Computed values

When one NH3 molecule in Si28B6P4O75 model of BPSG with three B and two P for every 14 Si (saddle point at one cell's bottleneck, ring of 7 Si + 1 B + 1 P + 9 O, center 2.09 Å from the closest atom of the pristine glass, closest contact d(H–O) = 2.24 Å) is calculated with r²SCAN+rVV10 (remark: the glass is a bond-switching model; a lower path may be missing), the guest harm. vib. freq. (7th highest, glass fixed) is 530 1/cm, the guest harm. vib. freq. (8th highest, glass fixed) is 420 1/cm, the guest harm. vib. freq. (9th highest, glass fixed) is 300 1/cm, the guest harm. vib. freq. (10th highest, glass fixed) is 240 1/cm and the guest harm. vib. freq. (11th highest, glass fixed) is 170 1/cm. When one CH4 molecule in amorphous Si4O5N2 (at one cell's bottleneck, in a ring of 8 Si, 3 N and 5 O atoms, centred 1.9 Å from the nearest atom of the undisturbed glass, closest contact H to O 2.10 Å, at the transition state) is calculated with r²SCAN+rVV10 (remark: a learned potential made the glass), the guest harm. vib. freq. (7th highest, glass fixed) is 1350 1/cm, the guest harm. vib. freq. (8th highest, glass fixed) is 1340 1/cm, the guest harm. vib. freq. (9th highest, glass fixed) is 1300 1/cm, the guest harm. vib. freq. (10th highest, glass fixed) is 560 1/cm, the guest harm. vib. freq. (11th highest, glass fixed) is 440 1/cm and the guest harm. vib. freq. (12th highest, glass fixed) is 400 1/cm. We ran r²SCAN+rVV10 on one NH3 molecule in densified glassy SiO2 (transition state at a single cell's bottleneck: centre to nearest atom of the empty glass 2.13 Å, ring composition 11 Si and 11 O, shortest guest–glass separation H···O 1.93 Å) (remark: the glass is a bond-switching model; a lower path may be missing) and found that its highest harmonic vibrational wavenumber of the guest in the rigid glass is 3640 1/cm, its harmonic wavenumber ν̃ of the 2nd highest guest mode in a rigid glass matrix is 3600 1/cm, its 3rd largest harmonic wavenumber of the guest species with the host immobilized is 3480 1/cm, its guest harm. vib. freq. (4th highest, glass fixed) is 1650 1/cm, its guest harm. vib. freq. (5th highest, glass fixed) is 1640 1/cm and its guest harm. vib. freq. (6th highest, glass fixed) is 1080 1/cm. We ran r²SCAN+rVV10 on one H2 molecule in HfSiO4 with an amorphous structure (at the saddle point of the bottleneck found in one amorphous cell, encircled by 2 Hf, 4 Si and 6 O atoms, centered 2.23 Å from the closest unperturbed network atom, H and O making the closest contact at 2.12 Å) (remark: a learned potential made the glass) and found that its highest harmonic vibrational wavenumber of the guest in the rigid glass is 4410 1/cm, its harmonic wavenumber ν̃ of the 2nd highest guest mode in a rigid glass matrix is 720 1/cm, its 3rd largest harmonic wavenumber of the guest species with the host immobilized is 490 1/cm, its guest harm. vib. freq. (4th highest, glass fixed) is 440 1/cm and its guest harm. vib. freq. (5th highest, glass fixed) is 310 1/cm.